DFT results

Sr$_{2}$ZnAs$_{2}$ (P3m1) by vdW-DF-cx → softest optical mode frequency at q = 0 (negative if unstable) 61.65 cm^-1